First-principles data

DFT-PBE run on monoclinic Cd1 O4 Sn1 Zn2 [Pm] finished: formation energy = -1.2 eV/atom
DFT-PBEsol run on PdCoSi [Amm2] finished: formation energy = -0.5 eV/atom
r2SCAN+rVV10 run on cubic Ge1 Hf1 O6 Sr2 [Fm-3m] finished: formation energy = -3.2 eV/atom
PET-OMat-S (machine-learned potential) run on orthorhombic As1 Br1 Ca1 Mg1 [Pmm2] finished: formation energy = -1.1 eV/atom
DFT-PBE run on orthorhombic Al4 Cu1 Ir2 Ni1 [Cmmm] finished: formation energy = -0.7 eV/atom
DFT-PBE run on orthorhombic Co1 Ge1 Ho2 Si3 [Cmcm] finished: formation energy = -0.5 eV/atom
PBE+D4 run on hexagonal ordered InSe0.5S0.5 [P-6m2] finished: formation energy = -0.6 eV/atom
optB88-vdW run on TiTa2NbO8 [Cmmm] (remark: doubtful: it includes the strain energy of another functional's geometry) finished: formation energy = -3.2 eV/atom
DFT (LDA) run on trigonal As2 In3 Sb1 [P3m1] finished: formation energy = -0.2 eV/atom
revPBE run on tetragonal N2 Sn1 Zn1 [P-4m2] (remark: doubtful: it includes the strain energy of another functional's geometry) finished: formation energy = 0.2 eV/atom
DFT-PBE run on ZrCo6Tl6 [Immm] finished: formation energy = 0.4 eV/atom
PET-OMat-S (machine-learned potential) run on orthorhombic Ga1 Se1 Te1 Tl1 [Fmmm] finished: formation energy = -0.5 eV/atom
revPBE run on BaPbTiSnO6 [Aem2] (remark: doubtful: it includes the strain energy of another functional's geometry) finished: formation energy = -2.1 eV/atom
DFT-PBE run on monoclinic Ca1 Mn2 O4 [C2/c] finished: formation energy = -2.0 eV/atom
DFT-PBEsol run on orthorhombic Nb1 W1 [Cmme] finished: formation energy = 0.0 eV/atom
DFT-PBE run on monoclinic Ga1 In5 N6 [Pm] finished: formation energy = 0.0 eV/atom